According to r²SCAN, V_Si near the interface of SiO2 on a strain-relaxed Si0.75Ge0.25(001) substrate (3.8 Å into the Si0.75Ge0.25 from interface 1, at a site bonded to 1 Ge + 3 Si) (remark: one site in one model; one charge is only metastable; includes a wider rearrangement of the stack; the defect moves or rebonds away from this site; not converged with the cell's size; the same calculation in HSE06 missed its lab check) has an ε(0/-1) − E_VBM, Si0.75Ge0.25 of 0.85 eV.